crystal; symmetry; system; functional; remark; result
CuZn3O4; No. 12; -0.5% biaxial strain in the (001) plane; LDA; -; "density of states within about 0.2 eV of the Fermi level 0.180 states/eV per atom; spin polarisation near the Fermi level 0.72 %; largest spin moment on one atom 0.483 μB; energy relative to the unstrained cell 0.521 meV/atom; mean in-plane stress, positive in tension -1.653 GPa"
CrFeSeTe; No. 156; -; LDA; doubtful; "density of states within about 0.2 eV of the Fermi level 0.601 states/eV per atom; spin polarisation near the Fermi level 54.47 %"